DFT results

PtPdSi2 (space group Pmc2_1, No. 26) by SCAN → theoretical energy gap 0.00 eV
FeB (space group Pnma, No. 62) by revPBE → theoretical energy gap 0.00 eV [measured: band gap 0 eV (a metal, no gap)]
HfVRe (space group Imma, No. 74) by BLYP → theoretical energy gap 0.00 eV
BeFeNiSi (space group F-43m, No. 216) by revPBE → theoretical energy gap 0.00 eV
NbC (space group P-6m2, No. 187) by GGA-PBEsol → theoretical energy gap 0.00 eV [measured: NbC (phase not stated): band gap 0 eV (a metal, no gap)]
A-type Y2O3 (space group P-3m1) by GW (G₀W₀@PBE) → theoretical energy gap 5.77 eV [measured: Y2O3 (Ia-3): band gap 5.5 eV]
WSeTe, ultrathin sheet, double layer, 180° relative rotation, Te facing a hollow of the other layer by rev-vdW-DF2 → theoretical energy gap 0.87 eV
WS2, ultrathin sheet, bilayer, one layer rotated by 180°, S directly above W by SCAN → theoretical energy gap 1.60 eV